First-principles data

- gas-phase redistribution reaction Al(CH₃)F₂ + Al(CH₃)₃ → 2 Al(CH₃)₂F: collision theory for hard spheres 5 Å across (remark: not checked against measurements; no saddle was found, and the real rate may be far lower; the pair may be trapped as a complex) common logarithm of an upper bound on the second-order rate coefficient in cm³ molecule⁻¹ s⁻¹ at 100 °C in the infinite-pressure limit -9.4, common logarithm of an upper bound on the second-order rate coefficient in cm³ molecule⁻¹ s⁻¹ at 200 °C in the infinite-pressure limit -9.4, common logarithm of an upper bound on the second-order rate coefficient in cm³ molecule⁻¹ s⁻¹ at 300 °C in the infinite-pressure limit -9.4, common logarithm of an upper bound on the second-order rate coefficient in cm³ molecule⁻¹ s⁻¹ at 400 °C in the infinite-pressure limit -9.3
- gas-phase ligand-exchange reaction WH₃F₃ + BH₃ → WH₄F₂ + BH₂F: collision theory for hard spheres 5 Å across (remark: not checked against measurements; no saddle was found, and the real rate may be far lower) common logarithm of an upper bound on the second-order rate coefficient in cm³ molecule⁻¹ s⁻¹ at 100 °C in the infinite-pressure limit -9.2, common logarithm of an upper bound on the second-order rate coefficient in cm³ molecule⁻¹ s⁻¹ at 200 °C in the infinite-pressure limit -9.2, common logarithm of an upper bound on the second-order rate coefficient in cm³ molecule⁻¹ s⁻¹ at 300 °C in the infinite-pressure limit -9.1, common logarithm of an upper bound on the second-order rate coefficient in cm³ molecule⁻¹ s⁻¹ at 400 °C in the infinite-pressure limit -9.1
- gas-phase reaction Rh(Me-amd)(CO) + GeH₄ → RhH(Me-amd)(GeH₃)(CO), Me-amd: N,N'-dimethylacetamidinate: collision theory for hard spheres 5 Å across (remark: not checked against measurements; no saddle was found, and the real rate may be far lower; may be far slower at low pressure) common logarithm of an upper bound on the second-order rate coefficient in cm³ molecule⁻¹ s⁻¹ at 100 °C in the infinite-pressure limit -9.5, common logarithm of an upper bound on the second-order rate coefficient in cm³ molecule⁻¹ s⁻¹ at 200 °C in the infinite-pressure limit -9.5, common logarithm of an upper bound on the second-order rate coefficient in cm³ molecule⁻¹ s⁻¹ at 300 °C in the infinite-pressure limit -9.4, common logarithm of an upper bound on the second-order rate coefficient in cm³ molecule⁻¹ s⁻¹ at 400 °C in the infinite-pressure limit -9.4
- gas-phase ligand-exchange reaction HfH₂F₂ + BH₃ → HfH₃F + BH₂F: collision-limit rate theory on r2SCAN-D4//ωB97X-D3(BJ) (remark: not checked against measurements; no saddle was found, and the real rate may be far lower; the pair may be trapped as a complex) common logarithm of an upper bound on the second-order rate coefficient in cm³ molecule⁻¹ s⁻¹ at 100 °C in the infinite-pressure limit -22.6, common logarithm of an upper bound on the second-order rate coefficient in cm³ molecule⁻¹ s⁻¹ at 200 °C in the infinite-pressure limit -19.7, common logarithm of an upper bound on the second-order rate coefficient in cm³ molecule⁻¹ s⁻¹ at 300 °C in the infinite-pressure limit -17.8, common logarithm of an upper bound on the second-order rate coefficient in cm³ molecule⁻¹ s⁻¹ at 400 °C in the infinite-pressure limit -16.4
- gas-phase ligand-exchange reaction WHCl₅ + AlH₃ → WH₂Cl₄ + AlH₂Cl: collision theory for hard spheres 5 Å across (remark: not checked against measurements; no saddle was found, and the real rate may be far lower; the pair may lose H2 instead) common logarithm of an upper bound on the second-order rate coefficient in cm³ molecule⁻¹ s⁻¹ at 100 °C in the infinite-pressure limit -9.4, common logarithm of an upper bound on the second-order rate coefficient in cm³ molecule⁻¹ s⁻¹ at 200 °C in the infinite-pressure limit -9.3, common logarithm of an upper bound on the second-order rate coefficient in cm³ molecule⁻¹ s⁻¹ at 300 °C in the infinite-pressure limit -9.3, common logarithm of an upper bound on the second-order rate coefficient in cm³ molecule⁻¹ s⁻¹ at 400 °C in the infinite-pressure limit -9.2
- gas-phase ligand-exchange reaction ZrHF₃ + BH₃ → ZrH₂F₂ + BH₂F: collision-limit rate theory on ωB97M-V//ωB97X-D3(BJ) (remark: not checked against measurements; no saddle was found, and the real rate may be far lower; the pair may be trapped as a complex) common logarithm of an upper bound on the second-order rate coefficient in cm³ molecule⁻¹ s⁻¹ at 100 °C in the infinite-pressure limit -19.9, common logarithm of an upper bound on the second-order rate coefficient in cm³ molecule⁻¹ s⁻¹ at 200 °C in the infinite-pressure limit -17.5, common logarithm of an upper bound on the second-order rate coefficient in cm³ molecule⁻¹ s⁻¹ at 300 °C in the infinite-pressure limit -15.9, common logarithm of an upper bound on the second-order rate coefficient in cm³ molecule⁻¹ s⁻¹ at 400 °C in the infinite-pressure limit -14.8
- the gas-phase protolysis Ru(OH)Cl(CO)3 + H2O → Ru(OH)2(CO)3 + HCl: collision-limit rate theory on ωB97M-V//ωB97X-D3(BJ) (remark: this method missed its lab check on rates; no saddle was found, and the real rate may be far lower) common logarithm of an upper bound on the second-order rate coefficient in cm³ molecule⁻¹ s⁻¹ at 100 °C in the infinite-pressure limit -22.2, common logarithm of an upper bound on the second-order rate coefficient in cm³ molecule⁻¹ s⁻¹ at 200 °C in the infinite-pressure limit -19.4, common logarithm of an upper bound on the second-order rate coefficient in cm³ molecule⁻¹ s⁻¹ at 300 °C in the infinite-pressure limit -17.6, common logarithm of an upper bound on the second-order rate coefficient in cm³ molecule⁻¹ s⁻¹ at 400 °C in the infinite-pressure limit -16.3
- gas-phase ligand-exchange reaction ScCl₃ + Ga(CH₃)₃ → Sc(CH₃)Cl₂ + Ga(CH₃)₂Cl: collision-limit rate theory on ωB97M-V//ωB97X-D3(BJ) (remark: not checked against measurements; no saddle was found, and the real rate may be far lower) common logarithm of an upper bound on the second-order rate coefficient in cm³ molecule⁻¹ s⁻¹ at 100 °C in the infinite-pressure limit -17.2, common logarithm of an upper bound on the second-order rate coefficient in cm³ molecule⁻¹ s⁻¹ at 200 °C in the infinite-pressure limit -15.3, common logarithm of an upper bound on the second-order rate coefficient in cm³ molecule⁻¹ s⁻¹ at 300 °C in the infinite-pressure limit -14.0, common logarithm of an upper bound on the second-order rate coefficient in cm³ molecule⁻¹ s⁻¹ at 400 °C in the infinite-pressure limit -13.1